First-principles data

formula  space group  system  functional  remark  result
Ir<sub>2</sub>ZnAl  P4/mmm, tetragonal  -  r2SCAN  -  ρλ along the c-axis 12.68 10⁻¹⁶ Ω m²
MgZn<sub>4</sub>S<sub>3</sub>Te<sub>2</sub>  Imm2, orthorhombic  uniaxially strained by -2% along [100]  RS-DDH  -  computed E<sub>gap</sub> 1.95 eV
SrCaZn<sub>2</sub>Sn<sub>2</sub>  P3m1, trigonal  -  PET-OMAD-S (machine-learned potential)  -  E<sub>f</sub> -0.54 eV per atom
Zr<sub>2</sub>CSi  Pmc2<sub>1</sub>, orthorhombic  -  PBEsol  -  E<sub>f</sub> -0.54 eV per atom
LaCu2Zn2  Fmmm  -  AM05  -  density of states within about 0.4 eV of the Fermi energy 0.645 states/eV per atom
TaIrGe  F-43m  -  PBEsol  -  m<sub>h</sub>* (harmonic average over directions) 0.650 m0; G<sub>H</sub> 81.52 GPa; modulus of elasticity (Hill average) 217.2 GPa; C<sub>11</sub> 294.7 GPa; C<sub>12</sub> 176.7 GPa
Sr<sub>2</sub>SnI<sub>6</sub>  C2/m, monoclinic  biaxially strained by -1.5% in the (001) plane  r2SCAN+D3(BJ)  without LO-TO splitting  maximum zone-center phonon frequency (no LO-TO splitting) 149 1/cm
Pb6Se5Te  C2/m  -  PET-OMAD-S (machine-learned potential)  -  G<sub>H</sub> 21.52 GPa; modulus of elasticity (Hill average) 55.87 GPa; ν<sub>H</sub> 0.298; polycrystalline longitudinal sound velocity 2.995 km s⁻¹; shear sound speed (polycrystalline) 1.605 km s⁻¹; Debye temperature derived from elastic moduli 173.2 K
HfNi2Ge  P63/mmc  -  PBEsol  -  mean atomic volume 13.8 Å^3/atom
CoPdB2  Amm2  -  revTPSS  -  density of states within about 0.2 eV of the Fermi energy 0.510 states/eV per atom; ⟨v<sub>F</sub>⟩ 3.485 10⁵ m/s
SrCuSb  P-6m2, hexagonal  -  r2SCAN  -  E<sub>f</sub> -0.80 eV per atom
MoFeCoPb  F-43m, cubic  fixed CrFeCoPb cell  HSE06  doubtful; without LO-TO splitting  maximum zone-center phonon frequency (no LO-TO splitting) 135 1/cm
L12 TiNi<sub>3</sub>  -  -  PBEsol  -  bulk modulus B<sub>0</sub> 216 GPa
CaMn<sub>2</sub>As<sub>2</sub>  P-3m1, trigonal  (0001)-plane biaxial strain: +3%, cell clamped out of plane  r2SCAN  not the ground state  net spin moment 1.99 μB/atom
La<sub>2</sub>ScRhZn<sub>2</sub>  I4/mmm, tetragonal  -  r2SCAN  doubtful: the cell and its end members may not have kept one structure  energy relative to the composition-weighted average of Sc<sub>3</sub>RhZn<sub>2</sub> and La<sub>3</sub>RhZn<sub>2</sub> in their P4/mmm forms 78.50 meV atom⁻¹
BeHgSn<sub>2</sub>As<sub>4</sub>  I-42m, tetragonal  -  HSEsol  -  computed E<sub>g</sub>^dir 0.497 eV
LiNbOsPb  F-43m  -  N12  -  bulk modulus B<sub>0</sub> 167 GPa
Sc<sub>2</sub>Ge  P4/nmm, tetragonal  fixed Ti<sub>2</sub>Ge cell  PBEsol  -  ρλ along the c-axis 22.88 10⁻¹⁶ Ω m²
Sn<sub>3</sub>SSe<sub>3</sub>Te<sub>2</sub>  P3m1, trigonal  -  rVV10  -  E<sub>f</sub> -0.23 eV per atom
V<sub>5</sub>Cr  Cmmm, orthorhombic  -  r2SCAN  -  cell parameter a 4.152 Å; b lattice parameter 12.66 Å; c lattice constant 2.943 Å; density 6.583 g/cc; average nearest-neighbor distance 2.526 Å; mean interatomic distance between vanadium and its 8 nearest neighbouring atoms 2.567 Å
MnP-type PdSi  -  uniaxially strained by -2.4% along [001]  MS0  -  density of states within about 0.2 eV of the Fermi energy 0.240 states/eV per atom; strain-induced change in total energy 3.141 meV atom⁻¹; applied uniaxial stress (σ > 0 for tension) -3.021 GPa
CoAgCu<sub>3</sub>  R3m, rhombohedral  -  EAM (force field)  without LO-TO splitting  maximum zone-center phonon frequency (no LO-TO splitting) 261 1/cm
trigonal BaSi<sub>2</sub>  -  -  r2SCAN  -  bulk resistivity at room temperature 32.5 μΩ-cm
Cu2HgSiSTeSe2  Cm  -  PET-OMat-S (machine-learned potential)  -  E<sub>f</sub> -0.26 eV per atom